With BEEF-vdW, we obtain for a nickel substitutional on copper (Ni_Cu) in Co₂AgCu (#139) (1 in every 9 substituted) (remark: doubtful: it includes the strain energy of another functional's geometry) a substitution energy E_sub of -0.10 eV.